First-principles data

formula  symmetry  system  theory  remark  result
MgLa4Ag2Zn  R-3m  on the lattice of MgSc4Ag2Zn  vdW-DF2  -  near-Fermi-level density of states (DOS, window half-width ≈ 0.2 eV) 0.963 states/eV per atom
MoW2Se3Te3  P3m1  at 4 gigapascals  r2SCAN+rVV10  -  near-Fermi-level density of states (DOS, window half-width ≈ 0.2 eV) 0.325 states/eV per atom
Lu4ZrAg5  P4/mmm  at the lattice parameters of Sc4ZrAg5  vdW-DF-cx  -  near-Fermi-level density of states (DOS, window half-width ≈ 0.2 eV) 0.724 states/eV per atom
TaAu2  P6/mmm  -  r2SCAN  -  near-Fermi-level density of states (DOS, window half-width ≈ 0.2 eV) 0.292 states/eV per atom; average Fermi velocity 6.765 10⁵ m/s; Voigt–Reuss–Hill shear modulus 64.18 GPa; VRH-averaged elastic modulus E 174.5 GPa; elastic stiffness c11 328.9 GPa; elastic stiffness c12 178.7 GPa
Hf4ZrN4  I4/m  -  HISS  -  near-Fermi-level density of states (DOS, window half-width ≈ 0.2 eV) 0.290 states/eV per atom
NiAu2  C2/m  at 4 gigapascals  PBEsol  -  near-Fermi-level density of states (DOS, window half-width ≈ 0.2 eV) 0.805 states/eV per atom; spin polarization ratio near the Fermi energy -35.49 %; maximum site-projected spin moment 0.267 μ_B
Mg2InAl2  P2/m  -  HSEsol+SOC  doubtful  near-Fermi-level density of states (DOS, window half-width ≈ 0.2 eV) 0.340 states/eV per atom
Hf4PtPd  P4/mmm  (001) biaxial strain, ε = +0.75%  r2SCAN  -  near-Fermi-level density of states (DOS, window half-width ≈ 0.2 eV) 0.520 states/eV per atom; E_strained − E_unstrained 1.272 meV per atom; ⟨σ∥⟩ (tension positive) 1.429 GPa
NbRu5Al4  P4/mmm  -  TM  -  near-Fermi-level density of states (DOS, window half-width ≈ 0.2 eV) 0.606 states/eV per atom
beta-tin  -  shear strain of +4.5% between the [110] and [001] directions  revTPSS  -  near-Fermi-level density of states (DOS, window half-width ≈ 0.2 eV) 0.463 states/eV per atom; average Fermi velocity 12.93 10⁵ m/s; E_strained − E_unstrained 3.328 meV per atom; shear stress component 0.924 GPa
In2Al2PAs3  Cmmm  at 4 gigapascals  PBEsol  -  near-Fermi-level density of states (DOS, window half-width ≈ 0.2 eV) 0.447 states/eV per atom
hafnium monoxide  P-62m  -3% strain applied along the [11-20] axis  LDA  -  near-Fermi-level density of states (DOS, window half-width ≈ 0.2 eV) 0.028 states/eV per atom